DFT results

According to Boltzmann equation in PET-OMat, on a structure that the potential relaxed and DFT didn't, AgTiF6 (P-1) (temperature: 300) has a mean width of the phonons, as a share of their frequency, at 300 K by the Boltzmann equation in a learned potential of 8.51 %. According to HSE06, MgSc2Te4 (C2/m, no. 12) (temperature: 300) has a lattice thermal conductivity along c at 300 K by the Boltzmann equation in HSE06 of 2.69 W/(m K). At the Boltzmann equation in PET-MAD, on a structure that the potential relaxed and DFT didn't level, ZnSnF6 (R-3) (temperature: 300) shows a mean lattice thermal conductivity at 300 K by the Boltzmann equation in a learned potential of 4.87 W/(m K), a lattice thermal conductivity in its best direction at 300 K by the Boltzmann equation in a learned potential of 6.00 W/(m K), a lattice thermal conductivity in its worst direction at 300 K by the Boltzmann equation in a learned potential of 4.31 W/(m K), a ratio of the best direction's lattice thermal conductivity to the worst's at 300 K by the Boltzmann equation in a learned potential of 1.39, a mean lattice thermal conductivity with one isotope of each element at 300 K by the Boltzmann equation in a learned potential of 4.90 W/(m K) and a mean width of the phonons, as a share of their frequency, at 300 K by the Boltzmann equation in a learned potential of 3.41 %. According to r2SCAN, NdCuAg(31-2) surface (C2/m, no. 12) has a surface energy of 1.05 J/m². According to r2SCAN, Pt8Ga2As (P4/mmm) has a volume of 15.4 Å³ per atom. According to r2SCAN+rVV10, the (010) surface of SnS (stannous sulfide) (Cmc2_1, no. 36) has a surface energy of 0.26 J/m². According to r2SCAN+rVV10, NaNbS6 (Cc, no. 9) has an energy of formation of -0.78 eV per atom. At the r2SCAN level, Fe7Ni3 (P4/mmm, no. 123) shows an energy of formation of -0.04 eV per atom. At the revTPSS level, D03 TaW3 shows a volume of 16.0 Å³ per atom. At the HSE06 level, Cu2BeGeS4 (I-4, no. 82) shows an electronic permittivity of 6.48, a lowest optical vibration at Γ of 86 cm⁻¹ and a highest vibration at Γ, with the longitudinal shift of 559 cm⁻¹. At the r2SCAN, from the optical spectrum level, Sc2S (P4/nmm, no. 129) shows a plasma energy of the free electrons of 2.87 eV. According to the Boltzmann equation for a metal (on r2SCAN's electron-phonon coupling, with PBEsol's spin-orbit correction), Ba10Bi4O3 (I4/mmm, no. 139) has a mean free path of electrons at 300 K in r2SCAN, with any correction for spin-orbit coupling of 3.8 nm, a phonon-limited resistivity at 300 K of 129.03 μΩ cm, a resistivity at 300 K of a square wire 8 nm wide in r2SCAN, with any correction for spin-orbit coupling of 121.0 μΩ cm, a Drude lifetime of the electrons at 300 K in r2SCAN, with any correction for spin-orbit coupling of 10.2 fs, a ratio of the highest to the lowest resistivity by direction in r2SCAN, with any correction for spin-orbit coupling of 5.69 and a phonon-limited resistivity at 300 K along the best direction in r2SCAN, with any correction for spin-orbit coupling of 93.57 μΩ cm. According to r2SCAN+U, ZnFe(CO3)2 (R-3, no. 148) has an energy of formation of -1.64 eV per atom. According to r2SCAN+U, Gd3CuO6 (Cmmm, no. 65) (remark: the magnetic order is undecided) has a largest atomic moment of 6.86 μB, a magnetisation of 0.57 T and a lead of parallel spins over the best other order of -3 meV per magnetic atom. At the derived from AMSET without the carriers' screening of phonons (r2SCAN's bands fitted to HSE06's, with spin-orbit coupling), and from the phonons' Boltzmann equation (r2SCAN+U+rVV10) level, PbCuAsO4 (P-1, no. 2) shows a peak figure of merit with electrons at 600 K for the lattice scaled from 300 K of 0.11. According to r2SCAN, Cu3Ga (Fm-3m) has a volume of 12.2 Å³ per atom. According to r2SCAN, BaO3 (Aea2, no. 41) has a calculated band gap of 2.93 eV. According to OFR2, Hf3TaFe4 (P4/mmm) has a calculated band gap of 0.00 eV. At the r2SCAN level, Ba2HfO4 (I4/mmm) shows a lattice thermal conductivity along a at 300 K by the Boltzmann equation in r2SCAN of 5.01 W/(m K), a lattice thermal conductivity along b at 300 K by the Boltzmann equation in r2SCAN of 5.01 W/(m K), a lattice thermal conductivity along c at 300 K by the Boltzmann equation in r2SCAN of 3.56 W/(m K), a free path beyond which half of the heat is carried at 300 K by the Boltzmann equation in r2SCAN of 23.8 nm, a mean lattice thermal conductivity with one isotope of each element at 300 K by the Boltzmann equation in r2SCAN of 4.53 W/(m K) and a share of the heat-carrying phonons' scattering that is by four-phonon collisions at 300 K by the Boltzmann equation in r2SCAN of 13.3 %. According to r2SCAN's bands fitted to HSE06's (with spin-orbit coupling), defect chalcopyrite cadmium aluminum selenide has a band gap of the bands used, in HSE06 with spin-orbit coupling of 3.00 eV. At the r2SCAN level, Ca2Ru5Ga9 (I4/mmm, no. 139) shows a density of 7.99 g/cm³, an energy above competing phases of -21 meV/atom, a cohesive energy of 4.30 eV/atom and a states at Fermi level of 0.25 per eV per atom. According to G0W0 with spin-orbit coupling, In4Se3S (P63mc) has a calculated band gap of 1.51 eV. At the r2SCAN+rVV10 level, Rb2SeS2 (Cmc2_1, no. 36) shows a lattice thermal conductivity in its best direction at 300 K by the Boltzmann equation in r2SCAN of 0.91 W/(m K). According to Boltzmann equation in r2SCAN+rVV10, Bi2Se2S (Pnma, no. 62) has a share of the lattice thermal conductivity that is tunnelling between modes at 300 K by the Boltzmann equation in r2SCAN of 16.42 %, a mean width of the phonons, as a share of their frequency, at 300 K by the Boltzmann equation in r2SCAN of 3.85 % and a mean lattice thermal conductivity at 300 K by the Boltzmann equation in r2SCAN of 0.99 W/(m K). At the r2SCAN+U level, MgCoO2 (P4/mmm, no. 123) shows a bulk modulus of 180 GPa. At the r2SCAN level, Cd4Ge2O7(O3) (Imm2, no. 44) shows a lattice thermal conductivity in its best direction at 300 K by the Boltzmann equation in r2SCAN of 1.22 W/(m K). At the r2SCAN, from the Fermi surface level, Bi3Se2S2 (C2/m) shows a mean plasma frequency of 3.03 eV. At the r2SCAN+rVV10 level, KGa3 (I-4m2) shows a density of 4.40 g/cm³, an energy above competing phases of -10 meV/atom and a cohesive energy of 2.73 eV/atom. According to r2SCAN, quasi-harmonic to first order, Hf4NbN5 (I4/m, no. 87) has a mean linear thermal expansion at 300 K by r2SCAN of 6.8 10⁻⁶/K, a mean linear thermal expansion from 300 to 1000 K by r2SCAN of 7.9 10⁻⁶/K, a mean Grüneisen parameter at 300 K by r2SCAN of 1.98 and a thermal pressure coefficient at 300 K by r2SCAN of 5.71 MPa/K. According to r2SCAN, CdGaSbS(130) surface (Pmn2_1, no. 31) has a surface energy of 0.42 J/m². At the HSE06 level, KCu2NbS4 (Ama2, no. 40) shows a calculated least direct gap of 2.76 eV. According to r2SCAN, LiCa3In (Cmcm, no. 63) has a ratio of the second-greatest to the greatest of the three principal plasma energies of 0.92, a share of sunlight that a flat surface absorbs of 39 %, a transmittance of daylight through a film 200 nm thick of 0.00 %, a plasmonic quality −ε1/ε2 at 555 nm of 0.72, a reflectance at 555 nm of 52 % and a contrast of the reflectance between polarisations at 555 nm of 6 points.